Simulation summary

| crystal | symmetry | method | remark | E_form [eV atom⁻¹] |
|---|---|---|---|---|
| ScGaN2 | C2/m | WC | doubtful: it includes the strain energy of another functional's geometry | -1.32 |
| ZrV₄W | #216 | HSE06 | - | 0.00 |
| Ti₈Fe₂ZnCd | #139 | r2SCAN | - | -0.12 |
| Ti₂AuC | #160 | PBEsol | - | -0.70 |
| TlInS₂ | #160 | SCAN | - | -0.66 |
| PtNiCuAl₃ | #156 | r2SCAN+rVV10 | - | -0.66 |
| Fr₂LaInI₆ | #225 | HSE06 | - | -1.52 |
| BeHgZn₂S₄ | #121 | r2SCAN+D3(BJ) | - | -0.89 |
| Sc₃AgGa₂ | #123 | PBEsol | - | -0.54 |
| Ti₃O | #167 | optB88-vdW | doubtful: it includes the strain energy of another functional's geometry | -1.54 |
| YPdAg₄ | #160 | HSE06 | - | -0.33 |
| LaAuPd₂ | #160 | AM05 | doubtful: it includes the strain energy of another functional's geometry | -0.58 |
| FrAgCuPo₂ | #119 | OFR2 | - | -0.25 |
| LuScV₂O₈ | #82 | r2SCAN | - | -3.17 |
| Ni₄AgAl₅ | #123 | r2SCAN | - | -0.55 |
| Sc₄In₂AsTe | #65 | PET-OMat-S (machine-learned potential) | - | -0.63 |
| Ti₂PtSi₂ | #71 | LAK | - | -0.83 |
| MgCd₂ZnSe₄ | #160 | HSE06 | - | -0.94 |
| Sc₂HfS₄ | #65 | SevenNet-0 (machine-learned potential) | - | -1.80 |
| Ta₂Si₃C₅ | #156 | OFR2 | - | -0.02 |
| BeMg3O4 | I-42m | MS-PBEl | - | -2.56 |
| LaTlS₂ | #160 | r2SCAN | - | -1.73 |
| CuInSiO₄ | #74 | LAK | doubtful: it includes the strain energy of another functional's geometry | -1.99 |
| A15 Mo3Pt | Pm-3n | r2SCAN-L | - | -0.07 |